Calculated properties

Crystal & Symmetry & Case & Theory & Remark & Result \\
\hline
CaZnW2O8 & I-4 & - & r²SCAN & doubtful: the cell and its end members may not have kept one structure & energy of mixing ΔE_mix (reference states: CaWO4 and ZnWO4, both in space group I41/a) 33.45 meV/atom \\
211 MAX phase Nb2AlC & - & niobium-site lanthanum (La_Nb), 1 in 16 & PBEsol & - & density of states within about 0.4 eV of the Fermi energy 0.392 states/eV per atom \\
aluminum sulfide (Al5S8) & No. 216 & (001) face, 4.9 Å film & HSE06 & - & density of states within about 0.2 eV of the Fermi energy 0.341 states/eV per atom \\
ZrCoSi & P21/m & (010) surface, 3.8 Å film & r²SCAN & - & mean nearest-neighbor separation 2.373 Å; extent of the slab's atomic coordinates along the surface normal 3.533 Å; minimum distance between any two atoms 2.273 Å \\
intermetallic HfGaAl2 & No. 139 & aluminum-site cadmium (Cd_Al), 1 in 18 & HSE12s & - & density of states within about 0.4 eV of the Fermi energy 0.273 states/eV per atom \\
GdSI & Pmmn & sheet, 2 layers & r2SCAN+D3(BJ) & - & IP 6.83 eV \\
In3GaSe3S & - & neutral sulfur-on-indium antisite defect (S_In) (next to 1 Ga and 3 Se) in a sheet, 32-atom cell, from the pure elements & PBEsol & - & formation energy E_f 2.29 eV \\
Zr5NO2 & No. 15 & - & r²SCAN & - & minimum distance between any two atoms 2.247 Å \\
cesium copper zirconium selenide (CsCuZrSe3) & No. 63 & selenium-site sulfur (S_Se) (6-fold site), 1 in 18 & LDA & - & calculated width of the largest electronic gap close to E_F 0.222 eV; calculated electronic gap between occupied and empty levels 0.222 eV \\
intermetallic Hf2FeCu & No. 123 & (110) face, 6.6 Å film & PBEsol & - & largest on-site spin moment 0.000 Bohr magnetons \\
Mg2AgGeTe4 & No. 121 & germanium-site silicon (Si_Ge), 1 in 5 & r²SCAN & - & energy of substitution -0.03 eV \\
yttrium molybdenum oxide (YMoO3) & No. 62 & - & LDA & not the ground state; doubtful: it includes the strain energy of another functional's geometry & heat of formation -2.88 eV per atom \\
tantalum vanadium germanide (Ta9VGe6) & No. 38 & neutral tantalum vacancy (Vac_Ta) (next to 6 Ge, 7 Ta and 1 V), 32-atom cell, from the pure elements & vdW-DF3-opt2 & doubtful: it includes the strain energy of another functional's geometry & formation energy E_f 0.82 eV \\
intermetallic Sr8Ag & No. 139 & (001) face, 6.6 Å film & r²SCAN & doubtful: the k-mesh, or the interpolation on it, may be too coarse & E_vac − E_F 2.57 eV \\
CuGeAsS & R3m & - & PBEsol & - & density of states within about 0.2 eV of the Fermi energy 0.087 states/eV per atom; Hill shear modulus 35.92 GPa; VRH-averaged elastic modulus E 93.47 GPa; elastic tensor component C11 132.3 GPa; elastic tensor component C12 61.17 GPa; elastic tensor component C13 40.09 GPa \\
Co8Au & I4/mmm & (001) surface, 3.5 Å film & HISS & - & calculated bandgap energy 0.00 eV \\
niobium tungsten carbide (NbW2C3) & No. 187 & carbon-site boron (B_C) (next to 6 W), 1 in 12 & r²SCAN & - & lattice constant a 2.960 Å; c-axis lattice parameter 8.585 Å; mean dopant-site bond length (CN = 6) 2.237 Å; relative change in volume per atom 0.782 % \\
intermetallic HfIrAl2 & No. 63 & (010) face, 19.1 Å film & HSE06 & doubtful: it includes the strain energy of another functional's geometry & surface energy 1.96 J m-2 \\
titanium indium sulfide (Ti3InS6) & No. 164 & - & HISS & - & density of states within about 0.4 eV of the Fermi energy 0.288 states/eV per atom \\
MgCd2S2Te & No. 156 & (11-20) face, 8.5 Å film & HISS+SOC & - & IP 6.12 eV \\
barium gold phosphide (BaAu2P4) & No. 70 & phosphorus-site lead (Pb_P), 1 in 16 & HSE06 & - & calculated electronic gap between occupied and empty levels 0.000 eV \\
rhodium tantalum oxide (RhTaO4) & No. 13 & neutral copper interstitial (Cu_i), 48-atom cell & OFR2 & - & calculated width of the largest electronic gap close to E_F 0.604 eV; calculated electronic gap between occupied and empty levels 0.000 eV \\
intermetallic TiAgAl2 & No. 123 & neutral titanium vacancy (V_Ti), 32-atom cell, from the pure elements & r²SCAN & - & formation energy E_f 2.02 eV \\
magnesium lanthanum palladium silicide (MgLaPdSi2) & No. 119 & (100) face, 10.4 Å film & TASK & - & E_vac − E_F 3.46 eV \\
barium palladium phosphide (BaPdP) & No. 187 & - & r2SCAN+SOC & - & density of states within about 0.2 eV of the Fermi energy 0.493 states/eV per atom; mean Fermi velocity ⟨v_F⟩ 5.281 10⁵ m/s \\
bismuth aluminum oxide (BiAlO3) & No. 99 & aluminum-site titanium (Ti_Al), 1 in 8 & HSE06 & doubtful: it includes the strain energy of another functional's geometry & energy of substitution 0.41 eV \\
intermetallic Ta7Mo & No. 123 & molybdenum-site tungsten (W_Mo), 1 in 4 & r²SCAN & - & energy of substitution 0.12 eV \\
half-Heusler LiGaSi & - & (110) face, 10.3 Å film & HSE06 & - & E_vac − E_F 4.16 eV \\
magnesium cadmium selenide (MgCd2Se3) & No. 44 & - & r²SCAN & - & heat of formation -0.99 eV per atom \\
In2SSe2 & C2/m & sheet, 2 layers & HSE06+D3(BJ) & - & IP 6.69 eV \\
magnesium tin iron fluoride (MgSnFeF6) & No. 5 & neutral oxygen interstitial (O_i), 27-atom cell & TASK & - & total spin magnetic moment of the cell 14 Bohr magnetons; largest on-site spin moment 4.289 Bohr magnetons \\
intermetallic CaMgY2 & No. 123 & (110) face, 5.3 Å film & vdW-DF3-opt2 & doubtful: it includes the strain energy of another functional's geometry & surface energy 0.82 J m-2 \\